First-principles data

With r²SCAN molecular dynamics, we obtain for the As primary knock-on atom (PKA) in AlAs (space group No. 216) (144-atom simulation box at 0 K, 4 bonded Al neighbours, knock-on along [0.32 -0.48 1] at 26° to the direction towards one of them, Al atom 2.2 Å forward along the recoil axis and 1.1 Å off it) (remark: not checked against measurements; from the kinematics of one head-on collision with a free atom) a minimum xenon ion kinetic energy to reach the recoil threshold for any stable defect of 19.5 eV and a knock-on threshold Eth (incident electron energy, any stable defect) of 432 keV.